First-principles data

According to optB88-vdW, tetragonal WGeSi [I4mm, tetragonal] has a D(E) averaged from about 0.4 eV below to about 0.4 eV above EF of 0.195 states/eV per atom.

At the GGA-PBEsol level, orthorhombic PtGe2 [Pnnm, orthorhombic] shows a D(E) averaged from about 0.4 eV below to about 0.4 eV above EF of 0.371 states/eV per atom.

At the GGA-PBEsol level, a neutral O interstitial in W2Ta3 [Fmmm] (35-atom cell) shows a D(E) averaged from about 0.4 eV below to about 0.4 eV above EF of 0.712 states/eV per atom.

According to GGA-PBE, trigonal Ru2Hf3 [P-3, trigonal] has a D(E) averaged from about 0.4 eV below to about 0.4 eV above EF of 0.835 states/eV per atom.

At the optB88-vdW level, trigonal ordered MoTaS3.5Se0.5 [P3m1, trigonal] shows a D(E) averaged from about 0.4 eV below to about 0.4 eV above EF of 0.340 states/eV per atom.

At the r²SCAN level, a neutral V vacancy (site 2 of 2) in VN [P63/mmc] (32-atom cell) (remark: doubtful) shows a D(E) averaged from about 0.4 eV below to about 0.4 eV above EF of 0.367 states/eV per atom, a spin polarization around the Fermi energy of 15.76 %, a total spin moment ms of the cell of 5.935 μ_B and a highest spin magnetic moment among all atomic sites of 1.171 μ_B.

According to GGA-PBE, B substituting for N (site 1 of 3) in Zr6CN3 [R3] (1 in 9) has a D(E) averaged from about 0.4 eV below to about 0.4 eV above EF of 0.591 states/eV per atom.

At the GGA-PBEsol level, an As-for-Ge substitution (AsGe) (site 1 of 3) in orthorhombic BaGe5 [Imma, orthorhombic] (3.33% As doping) shows a D(E) averaged from about 0.4 eV below to about 0.4 eV above EF of 0.296 states/eV per atom.

At the GGA-PBE level, Sr8GaHg7 [I4/mmm] (close pair) shows a D(E) averaged from about 0.4 eV below to about 0.4 eV above EF of 0.681 states/eV per atom and an energy change ΔE on forming the pair from isolated defects of -0.001 eV.

According to PBE+D3(BJ), a neutral S-on-Mo antisite (site 1 of 3) in NbMo3S7Se [P3m1] (36-atom cell) has a D(E) averaged from about 0.4 eV below to about 0.4 eV above EF of 0.301 states/eV per atom.

At the optB88-vdW level, As substituting for Se in Nb2S3Se [P3m1] (1 in 4) shows a D(E) averaged from about 0.4 eV below to about 0.4 eV above EF of 0.701 states/eV per atom.

According to LDA, Fe substituting for W in TaWS4 [P-6m2] (1 in 4) has a D(E) averaged from about 0.4 eV below to about 0.4 eV above EF of 0.486 states/eV per atom, a spin polarization around the Fermi energy of 15.53 %, a total spin moment ms of the cell of 1.472 μ_B and a highest spin magnetic moment among all atomic sites of 1.287 μ_B.

At the GGA-PBEsol level, a Mo-for-W substitution (MoW) in orthorhombic WB4 [Immm, orthorhombic] ((001)-oriented, in-plane biaxial strain of +1.5%, 1 of 6 sites doped) shows a D(E) averaged from about 0.4 eV below to about 0.4 eV above EF of 0.106 states/eV per atom.

At the GGA-PBEsol level, Si substituting for C (site 1 of 2) in HfTa2C3 [Immm] (under -1.5% of biaxial strain in the (001) plane ({110} on the underlying cubic axes), 1 in 15) shows a D(E) averaged from about 0.4 eV below to about 0.4 eV above EF of 0.273 states/eV per atom.

According to rSCAN, trigonal HfTi2CN2 [P-3m1, trigonal] has a D(E) averaged from about 0.4 eV below to about 0.4 eV above EF of 0.316 states/eV per atom.

According to optB86b-vdW, Pd substituting for Co in CoCuSi2 [Pmc21] (1 in 8) has a D(E) averaged from about 0.4 eV below to about 0.4 eV above EF of 0.316 states/eV per atom.

At the LAK level, Cr3Si-type Nb3Sb shows a D(E) averaged from about 0.4 eV below to about 0.4 eV above EF of 0.525 states/eV per atom.

According to r²SCAN, a Ti-for-Hf substitution (TiHf) in Cu3Au-type Rh3Hf (sublattice concentration 1/8) has a D(E) averaged from about 0.4 eV below to about 0.4 eV above EF of 0.845 states/eV per atom.

According to r²SCAN, a B-for-Ge substitution (BGe) (next to 4 Ge) in orthorhombic ordered Sn0.25Ge0.75 [Pmn21, orthorhombic] (16.7% B doping) has a D(E) averaged from about 0.4 eV below to about 0.4 eV above EF of 0.202 states/eV per atom.

According to r2SCAN+rVV10, P substituting for O in α-Fe2O3 [R-3c] (16.7% P) has a D(E) averaged from about 0.4 eV below to about 0.4 eV above EF of 0.400 states/eV per atom, a spin polarization around the Fermi energy of -55.30 %, a total spin moment ms of the cell of 9.018 μ_B and a highest spin magnetic moment among all atomic sites of 3.435 μ_B.

According to TPSS, monoclinic Al6NbTi [C2/m, monoclinic] has a D(E) averaged from about 0.4 eV below to about 0.4 eV above EF of 0.317 states/eV per atom.

According to GGA-PBE, tetragonal NbTiSr2O6 [P4/mmm, tetragonal] has a D(E) averaged from about 0.4 eV below to about 0.4 eV above EF of 0.214 states/eV per atom.

At the GGA-PBE level, a P-for-Te substitution (PTe) in tetragonal InTe [I4/mmm, tetragonal] (biaxial ε∥ = +1% on (001), 12.5% P) shows a D(E) averaged from about 0.4 eV below to about 0.4 eV above EF of 0.355 states/eV per atom.

According to optB88-vdW, a neutral native C interstitial (C_i) in trigonal NbTa2C3 [P-3m1, trigonal] (24-site supercell) has a D(E) averaged from about 0.4 eV below to about 0.4 eV above EF of 0.322 states/eV per atom.

According to LDA, rhombohedral OsLiO3 [R-3c, rhombohedral] has a D(E) averaged from about 0.4 eV below to about 0.4 eV above EF of 0.534 states/eV per atom.

At the r²SCAN level, Ba substituting for La in LaPt5 [P6/mmm] (25% Ba) shows a D(E) averaged from about 0.4 eV below to about 0.4 eV above EF of 0.623 states/eV per atom.

At the GGA-PBE level, a Cl-for-S substitution (ClS) (next to 2 Ta and 1 W) in orthorhombic MoW2TaS8 [Pmm2, orthorhombic] (sublattice concentration 1/16) shows a D(E) averaged from about 0.4 eV below to about 0.4 eV above EF of 0.129 states/eV per atom.

According to GGA-PBEsol, AuMg [R-3m] has a D(E) averaged from about 0.4 eV below to about 0.4 eV above EF of 0.278 states/eV per atom, a direction-averaged Drude plasma frequency of 8.856 eV, an in-plane Drude plasma frequency of 8.862 eV, an intraband plasma frequency ωp (E ∥ c) of 8.845 eV, a mean ρ0 × λ over crystal directions of 8.658 10⁻¹⁶ Ω m² and a resistivity–mean free path product in the basal plane of 8.629 10⁻¹⁶ Ω m².

At the GGA-PBE level, an As-for-Si substitution (AsSi) in tetragonal SnNi2LaSi [I4mm, tetragonal] (sublattice concentration 1/5) shows a D(E) averaged from about 0.4 eV below to about 0.4 eV above EF of 0.719 states/eV per atom.

At the GGA-PBEsol level, neutral antisite Zr on the Nb sublattice (ZrNb) in trigonal NbZrN2 [P3m1, trigonal] (36-site supercell) shows a D(E) averaged from about 0.4 eV below to about 0.4 eV above EF of 0.366 states/eV per atom.

According to GFN1-xTB (tight binding), a neutral Ge monovacancy (VGe) in trigonal GeSi3C3Sn [P3m1, trigonal] (32-site supercell) has a D(E) averaged from about 0.4 eV below to about 0.4 eV above EF of 0.127 states/eV per atom.

According to GGA-PBE, Ge2SbGaTe5 [P3m1] has a D(E) averaged from about 0.4 eV below to about 0.4 eV above EF of 0.334 states/eV per atom.